Computed values

Formula; Space group; Case; Functional; Remark; Result
β-Si3N4; P63/m; interstitial Ir, net spin 2 μB at charge +1 and 1 μB at charge 0; DFT (r2SCAN); "from an extrapolated curve; such barriers missed their lab check, and real ones can be far lower"; classical hole capture barrier at charge 0 from the configuration coordinate diagram 0.23 eV
monoclinic Ga₂O₃; -; N-on-O substitution, threefold (two tetrahedral Ga neighbors) O site, charge -1, no free-carrier scattering, 1e20 defects/cm³, averaged over directions; r²SCAN + T-matrix and Boltzmann transport; "this method missed its lab check on dopants that give free carriers; the defect's scattering is probably a little low"; "200 K lattice thermal conductivity 30.2 W m-1 K-1; 400 K lattice thermal conductivity 13.1 W m-1 K-1; 600 K lattice thermal conductivity 8.45 W m-1 K-1"
Ga-doped Ru(101̄0) (one substitutional Ga in the topmost layer); -; -; BEEF-vdW on rescaled rev-vdW-DF2 geometries; the same calculation in rev-vdW-DF2 missed its lab check on pure metals; "E_form(Ga_Ru) with respect to GaH₃(g) − 3/2 H₂(g) and solid Ru -3.00 eV; energy of segregation from the corresponding site 4.6 Å deep to this site (negative if favorable) -1.59 eV"
bare Ge(100), with buckled dimers (p(2×2)); -; "surface Ge atom (bonded to 3 Ge, and to F of the adsorbate; 0.6 Å below the adsorbate-free surface's top heavy atom) beside reacted XeF2 (split into Xe (with no bond to the surface) and 2 × F (on Ge)), coverage 0.78 per nm²"; r²SCAN ΔSCF on r²SCAN+rVV10 geometries; "its lab check passed, but had no case like this; a 3p hole stands in for the 3d one; other products may be lower"; "Ge 3d5/2 core-level binding energy (CLBE, from the surface's pre-adsorption vacuum level, aligned to one measured peak) 34.51 eV; Ge 3d5/2 binding energy shift relative to the substrate peak 0.71 eV; initial-state component of the Ge 3d5/2 binding energy shift with respect to the substrate line 0.47 eV; ΔBE_final(Ge 3d5/2) vs. substrate peak 0.24 eV"
diamond cubic Si; Fd3̄m; O interstitial next to a lattice vacancy, charge +1, spin 1/2, about C2v symmetry, nucleus: Si with 4 Si at 2.36 Å, 5.74 Å from the atom with the most spin, mean of 4 alike; PBEsol on HSE06 geometries; another electronic state than HSE06's; spin density integrated over the atom's Voronoi cell 0.008 electrons
non-crystalline In–Ga–Zn oxide with [In]:[Ga]:[Zn] = 3:1:1; -; O atom (bonded to 2 In and 1 Zn at 2.09 to 2.12 Å), defect-free, quenched sample 1; r²SCAN with semicore states; "such values missed their lab check; a learned potential made the glass"; C_Q(¹⁷O) -2.13 MHz
one Ru atom on suspended single-layer 1T-HfSe₂ with a closest-spaced pair of V_Se, one per face; -; -; rev-vdW-DF2 on r²SCAN+rVV10 geometries; "the same calculation in r2SCAN+rVV10 missed its lab check; the empty opening is metastable"; "E_bind at the most favourable binding site, free-atom reference, positive when bound 7.03 eV; energy at the penetration transition state, referenced to the free atom -5.80 eV; energy relative to an adatom on the pristine sheet at its deepest site -2.17 eV; saddle-point energy for permeation through the sheet, relative to an adatom on the pristine sheet -0.94 eV"
gas-phase dissociative electron attachment e⁻ + RhCp → Rh + Cp⁻; -; -; ωB97M-V//ωB97X-D3(BJ); "not checked against measurements; a ground state's spin is unsure; an atom's spin-orbit lowering may be too small"; thermochemical onset at 0 K 1.51 eV
dissociation of adsorbed SiF₂CH₃ into SiFCH₃* and F* on Si-terminated t-MoSi₂(112) (tetragonal); -; -; r²SCAN+rVV10//rev-vdW-DF2; "the same calculation in rev-vdW-DF2 missed its lab check; no saddle was found on the path"; energy barrier of the proposed pathway from the adsorbed reactant 0.33 eV
amorphous InGaZnO₄ with a low mass density of 5.24 g cm⁻³; -; "H atom (of a hydroxyl; nearest O at 1.002 and 1.64 Å; its O has Ga at 2.02 Å (which has 5 O), In at 2.18 Å (5 O)) at interstitial H (charge -1; as a hydroxyl; nearest metals Ga at 2.5 Å, In at 2.6 Å, In at 2.9 Å, Ga at 2.9 Å and In at 3.0 Å)"; LAK on r²SCAN geometries; "such values missed their lab check, which had only other elements; a learned potential made the glass; metals trap two of the electrons, and in HSE06 such forms are almost never as stable as charge +1; includes a lasting rearrangement of the glass"; "²H quadrupole coupling constant C_Q 0.187 MHz; quadrupolar asymmetry 0.06"
bare, unpassivated (0001) surface of the α polymorph of Al₂O₃; -; "Mo atom (in Cl4Mo; bonded to 4 Cl, and to 3 O of the surface) of the adsorbed product of the step MoCl5 → MoCl4* + Cl*, coverage 0.73 per nm²"; HSE06 ΔSCF on r²SCAN+rVV10 geometries; "its lab check passed, but had no case like this; its calibration, in a metal, may not carry over; the product may have lower forms; less sure, as electrons probably drifted into a level that the hole pulls down; about the mean of a spin-split line; functionals disagree widely; less sure for a transition metal in a compound"; Mo 3d5/2 core-level binding energy (CLBE, from the surface's pre-adsorption vacuum level, aligned to one measured peak) 237.64 eV
N-doped amorphous In-Ga-O (one N_O, In:Ga = 2:1); -; at an O site originally bonded to Ga at 1.90 Å, In at 2.14 Å, In at 2.20 Å, In at 2.43 Å; DD-PBE0; "a learned potential made the glass; not checked against measurements, and a related check on crystals missed; one site in one model"; "(1-/1+) level's depth below the conduction band minimum 0.92 eV; (1-/1+) level relative to the valence band maximum 2.30 eV"